formula & space group & method & result \\
\hline
tetragonal Rb$_{2}$AmP$_{4}$O$_{12}$ & I-4, tetragonal & r²SCAN shifted to the HSE06 gap & real part of the refractive index at 589 nm with the electric field perpendicular to c 1.63; refractive index n in the crystallographic c direction at λ = 589 nm 1.65 \\
tetragonal Rb$_{2}$CrCl$_{2}$F$_{4}$ & I4/mmm, tetragonal & r²SCAN+U shifted to the HSE06 gap & real part of the refractive index at 589 nm with the electric field perpendicular to c 1.63; refractive index n in the crystallographic c direction at λ = 589 nm 1.75 \\
monoclinic PdSnS$_{3}$ & C2/m, monoclinic & r²SCAN+rVV10 shifted to the HSE06 gap & n$_{a}$(589 nm) 2.74; RI (λ = 589 nm, ⊥ ab plane) 3.09; index of refraction along b at a wavelength of 589 nm 3.27 \\
monoclinic CH$_{6}$BeBr$_{3}$P & Pc, monoclinic & r²SCAN+rVV10 shifted to the HSE06 gap & index of refraction along b at a wavelength of 589 nm 1.78; RI at 589 nm (11° from the c axis) 1.79; refractive index n at 32° from [100] (λ = 589 nm) 1.79 \\
NiTiO3 & P1 & r²SCAN+U shifted to the HSE06 gap & refractive index at 589 nm in a direction 33° from the b axis 2.27; refractive index n at 37° from [100] (λ = 589 nm) 2.37; RI at 589 nm (40° from the c axis) 2.38 \\
orthorhombic LiHgOCl & Pmma, orthorhombic & r²SCAN+rVV10 shifted to the HSE06 gap & n$_{a}$(589 nm) 2.08; index of refraction along b at a wavelength of 589 nm 1.89; refractive index n in the crystallographic c direction at λ = 589 nm 2.06 \\
rhombohedral MgNiCm$_{2}$O$_{6}$ & R-3, rhombohedral & r²SCAN+U shifted to the HSE06 gap & real part of the refractive index at 589 nm with the electric field perpendicular to c 2.61; refractive index n in the crystallographic c direction at λ = 589 nm 2.55 \\
trigonal Ca$_{10}$(PO$_{4}$)$_{6}$Te & P-3, trigonal & r²SCAN shifted to the HSE06 gap & real part of the refractive index at 589 nm with the electric field perpendicular to c 1.77; refractive index n in the crystallographic c direction at λ = 589 nm 1.79 \\